First-principles data

Calculations on CeNH (space group F-43m) with derived from PBEsol and from the RPA on formation and cohesion (on PBE's orbitals) yield a correction by the RPA to the formation energy of -0.02 eV per atom.